## CH3OH* → CH3O* + H* on Mo(110) precovered with 6.2 Br/nm², in-plane cell area 1.12 nm²
rev-vdW-DF2 results
O-H bond length in the transition state (breaking bond): 1.18 angstrom
magnitude of the imaginary vibrational wavenumber at the saddle point, slab kept rigid: 1013 cm-1
net Bader charge of the adsorbate at the transition state: -0.34 e
zero-point energy contribution to the forward activation barrier: -0.19 eV